Computed values

Compound, Space group, Method, Result
Fe2Ni9Pd, "P4/mmm, tetragonal", r²SCAN, states at the Fermi level per eV per atom of its element (Fe 3d) 0.28; states at the Fermi level per eV per atom of its element (Ni 3d) 0.68; states at the Fermi level per eV per atom of its element (Pd 4d) 0.51
La5Pb4, "Pnma, orthorhombic", r²SCAN, states at the Fermi level per eV per atom of its element (La 5d) 0.46; states at the Fermi level per eV per atom of its element (La 4f) 0.036; states at the Fermi level per eV per atom of its element (Pb 6s) 0.010; states at the Fermi level per eV per atom of its element (Pb 6p) 0.16
BaMg2Ag, "R3m, rhombohedral", r²SCAN, states at the Fermi level per eV per atom of its element (Ba 5d) 0.94; states at the Fermi level per eV per atom of its element (Ag 4d) 0.029
SrY2Se3, Immm, r²SCAN+rVV10, states at the Fermi level per eV per atom of its element (Sr 4d) 0.31; states at the Fermi level per eV per atom of its element (Y 4d) 0.81; states at the Fermi level per eV per atom of its element (Se 4p) 0.064
Sc2Rh5Te, "Pbam, orthorhombic", r²SCAN, states at the Fermi level per eV per atom of its element (Sc 3d) 0.11; states at the Fermi level per eV per atom of its element (Rh 4d) 0.60; states at the Fermi level per eV per atom of its element (Te 5s) 0.023; states at the Fermi level per eV per atom of its element (Te 5p) 0.12
LaY4Pd5, P4/mmm, r²SCAN, states at the Fermi level per eV per atom of its element (La 5d) 1.08; states at the Fermi level per eV per atom of its element (La 4f) 0.10; states at the Fermi level per eV per atom of its element (Y 4d) 0.66; states at the Fermi level per eV per atom of its element (Pd 4d) 0.17
SrLaRh, "R-3m, rhombohedral", r²SCAN+rVV10, states at the Fermi level per eV per atom of its element (Sr 4d) 0.40; states at the Fermi level per eV per atom of its element (La 5d) 0.54; states at the Fermi level per eV per atom of its element (La 4f) 0.033; states at the Fermi level per eV per atom of its element (Rh 4d) 0.088
SrHfPt2, "P4/mmm, tetragonal", r²SCAN, states at the Fermi level per eV per atom of its element (Sr 4d) 0.41; states at the Fermi level per eV per atom of its element (Hf 5d) 0.74; states at the Fermi level per eV per atom of its element (Pt 5d) 0.18
ZrPt5Au2, "Fmmm, orthorhombic", r²SCAN, states at the Fermi level per eV per atom of its element (Zr 4d) 0.24; states at the Fermi level per eV per atom of its element (Pt 5d) 0.45; states at the Fermi level per eV per atom of its element (Au 5d) 0.11
LaCuGa5, P4/mmm, r²SCAN, states at the Fermi level per eV per atom of its element (La 5d) 0.40; states at the Fermi level per eV per atom of its element (La 4f) 0.15; states at the Fermi level per eV per atom of its element (Cu 3d) 0.14; states at the Fermi level per eV per atom of its element (Ga 4s) 0.079; states at the Fermi level per eV per atom of its element (Ga 4p) 0.30
LaPd5Sn, "P4/mmm, tetragonal", r²SCAN, states at the Fermi level per eV per atom of its element (La 5d) 0.17; states at the Fermi level per eV per atom of its element (La 4f) 0.024; states at the Fermi level per eV per atom of its element (Pd 4d) 0.051; states at the Fermi level per eV per atom of its element (Sn 5s) 0.066; states at the Fermi level per eV per atom of its element (Sn 5p) 0.19
YRe2, "P63/mmc, hexagonal", r²SCAN, states at the Fermi level per eV per atom of its element (Y 4d) 0.36; states at the Fermi level per eV per atom of its element (Re 5d) 0.76
Ta2Fe5GaB2, "P4/mbm, tetragonal", r²SCAN, states at the Fermi level per eV per atom of its element (Ta 5d) 0.28; states at the Fermi level per eV per atom of its element (Fe 3d) 0.69; states at the Fermi level per eV per atom of its element (Ga 4s) 0.007; states at the Fermi level per eV per atom of its element (Ga 4p) 0.064; states at the Fermi level per eV per atom of its element (B 2p) 0.073
CaCuAl3, "I4mm, tetragonal", r²SCAN, states at the Fermi level per eV per atom of its element (Ca 3d) 0.32; states at the Fermi level per eV per atom of its element (Cu 3d) 0.074; states at the Fermi level per eV per atom of its element (Al 3p) 0.36
Zr2As, "P-62m, hexagonal", r²SCAN, states at the Fermi level per eV per atom of its element (Zr 4d) 0.95; states at the Fermi level per eV per atom of its element (As 4s) 0.010; states at the Fermi level per eV per atom of its element (As 4p) 0.12
La4MgPt, "F-43m, cubic", r²SCAN, states at the Fermi level per eV per atom of its element (La 5d) 1.10; states at the Fermi level per eV per atom of its element (La 4f) 0.11; states at the Fermi level per eV per atom of its element (Pt 5d) 0.17
Hf3NiAu2Zn3, "P-62m, hexagonal", r²SCAN, states at the Fermi level per eV per atom of its element (Hf 5d) 1.10; states at the Fermi level per eV per atom of its element (Ni 3d) 0.41; states at the Fermi level per eV per atom of its element (Au 5d) 0.093; states at the Fermi level per eV per atom of its element (Zn 3d) 0.014
LaPtGe2, "Cmcm, orthorhombic", r²SCAN, states at the Fermi level per eV per atom of its element (La 5d) 0.38; states at the Fermi level per eV per atom of its element (La 4f) 0.084; states at the Fermi level per eV per atom of its element (Pt 5d) 0.24; states at the Fermi level per eV per atom of its element (Ge 4s) 0.052; states at the Fermi level per eV per atom of its element (Ge 4p) 0.22
Sc6Ni5Pt, "Cmmm, orthorhombic", r²SCAN, states at the Fermi level per eV per atom of its element (Sc 3d) 0.52; states at the Fermi level per eV per atom of its element (Ni 3d) 0.47; states at the Fermi level per eV per atom of its element (Pt 5d) 0.18
Ta5Ru6Cu, "Immm, orthorhombic", r²SCAN, states at the Fermi level per eV per atom of its element (Ta 5d) 0.48; states at the Fermi level per eV per atom of its element (Ru 4d) 0.63; states at the Fermi level per eV per atom of its element (Cu 3d) 0.051
Ca4Ni2RuC5, C2/m, r²SCAN, states at the Fermi level per eV per atom of its element (Ca 3d) 0.20; states at the Fermi level per eV per atom of its element (Ni 3d) 0.46; states at the Fermi level per eV per atom of its element (Ru 4d) 0.91; states at the Fermi level per eV per atom of its element (C 2p) 0.24
UIrGa5, P4/mmm, r²SCAN, states at the Fermi level per eV per atom of its element (U 6d) 0.11; states at the Fermi level per eV per atom of its element (U 5f) 0.68; states at the Fermi level per eV per atom of its element (Ir 5d) 0.099; states at the Fermi level per eV per atom of its element (Ga 4s) 0.009; states at the Fermi level per eV per atom of its element (Ga 4p) 0.063
Pt8ZnAl2, "C2/m, monoclinic", r²SCAN, states at the Fermi level per eV per atom of its element (Pt 5d) 0.69; states at the Fermi level per eV per atom of its element (Zn 3d) 0.010; states at the Fermi level per eV per atom of its element (Al 3p) 0.18
U2Ru2Sn, P4/mbm, r²SCAN, states at the Fermi level per eV per atom of its element (U 6d) 0.29; states at the Fermi level per eV per atom of its element (U 5f) 1.62; states at the Fermi level per eV per atom of its element (Ru 4d) 0.28; states at the Fermi level per eV per atom of its element (Sn 5s) 0.033; states at the Fermi level per eV per atom of its element (Sn 5p) 0.19
Pd3SnTe, "Pmmn, orthorhombic", r²SCAN+rVV10, states at the Fermi level per eV per atom of its element (Pd 4d) 0.25; states at the Fermi level per eV per atom of its element (Sn 5s) 0.22; states at the Fermi level per eV per atom of its element (Sn 5p) 0.39; states at the Fermi level per eV per atom of its element (Te 5s) 0.015; states at the Fermi level per eV per atom of its element (Te 5p) 0.40
WMoNiB2, "Imm2, orthorhombic", r²SCAN, states at the Fermi level per eV per atom of its element (W 5d) 0.44; states at the Fermi level per eV per atom of its element (Mo 4d) 0.58; states at the Fermi level per eV per atom of its element (Ni 3d) 0.37; states at the Fermi level per eV per atom of its element (B 2p) 0.067
YHf4Rh5, "P4/mmm, tetragonal", r²SCAN, states at the Fermi level per eV per atom of its element (Y 4d) 0.62; states at the Fermi level per eV per atom of its element (Hf 5d) 0.56; states at the Fermi level per eV per atom of its element (Rh 4d) 0.51
Ba8Sc, "I4/mmm, tetragonal", r²SCAN, states at the Fermi level per eV per atom of its element (Ba 5d) 0.86; states at the Fermi level per eV per atom of its element (Sc 3d) 0.93
HfZrTiPd4As4, Pm, r²SCAN, states at the Fermi level per eV per atom of its element (Hf 5d) 0.24; states at the Fermi level per eV per atom of its element (Zr 4d) 0.28; states at the Fermi level per eV per atom of its element (Ti 3d) 0.32; states at the Fermi level per eV per atom of its element (Pd 4d) 0.071; states at the Fermi level per eV per atom of its element (As 4s) 0.004; states at the Fermi level per eV per atom of its element (As 4p) 0.059
Sc2RhIrAl4, "Amm2, orthorhombic", r²SCAN, states at the Fermi level per eV per atom of its element (Sc 3d) 0.86; states at the Fermi level per eV per atom of its element (Rh 4d) 0.34; states at the Fermi level per eV per atom of its element (Ir 5d) 0.36; states at the Fermi level per eV per atom of its element (Al 3p) 0.41
Y2ScTe4, "C2/m, monoclinic", r²SCAN+rVV10, states at the Fermi level per eV per atom of its element (Y 4d) 0.33; states at the Fermi level per eV per atom of its element (Sc 3d) 0.75; states at the Fermi level per eV per atom of its element (Te 5s) 0.002; states at the Fermi level per eV per atom of its element (Te 5p) 0.038
La6N5F, "C2/m, monoclinic", r²SCAN, states at the Fermi level per eV per atom of its element (La 5d) 0.40; states at the Fermi level per eV per atom of its element (La 4f) 0.054; states at the Fermi level per eV per atom of its element (N 2p) 0.044; states at the Fermi level per eV per atom of its element (F 2p) 0.017